| Crystal | Space group | Method | Result |
|---|---|---|---|
| V<sub>4</sub>TaIr<sub>5</sub> | P4/mmm | MACE-MPA-0 (machine-learned potential) | lowest ω<sub>opt</sub>(Γ) (< 0 if imaginary) 42.34 cm⁻¹ |
| Ti<sub>4</sub>CoPt | P4/mmm | DFT (PBEsol) | polycrystalline transverse sound velocity 2.793 km s⁻¹; Debye characteristic temperature from elastic data 381.0 K |
| D024 HfPd<sub>3</sub> | - | DFT (PBEsol) | lowest ω<sub>opt</sub>(Γ) (< 0 if imaginary) 70.51 cm⁻¹ |
| NaTbS<sub>2</sub> | R-3m | hybrid DFT (HSE06) | magnetic moment per atom 1.50 Bohr magnetons per atom |
| Co4PdPt3 | Cm | EAM (force field) | volume 12.7 Å3/atom |
| FeCo3Zn4 | P4/mmm | DFT (r2SCAN) | D(E) averaged from about 0.2 eV below to about 0.2 eV above E<sub>F</sub> 0.401 states/eV per atom; DOS spin polarization near E<sub>F</sub> -32.73 %; largest local spin magnetic moment μ<sub>spin</sub> 2.648 Bohr magnetons |
| LiUFe<sub>4</sub>P<sub>4</sub> | Cmmm | DFT (r2SCAN) | volume 12.9 Å3/atom |
| PdCo3Ni4Ge4 | P3m1 | PBEsol+DMFT | largest long-lived d-shell local moment in the paramagnetic state 0.316 Bohr magnetons; largest instantaneous d-shell magnetic moment 1.440 Bohr magnetons; m*/m<sub>band</sub> 1.495 |